Computed values

r²SCAN predicts that orthorhombic PtCuAuLa in Cmc2<sub>1</sub> has an average distance between Pt and its 5 nearest neighbours of 2.768 Å.